{"compound": "Ti5Al", "space_group": "#189", "method": "r2SCAN meta-GGA", "D(EF) [per eV per atom]": 0.74}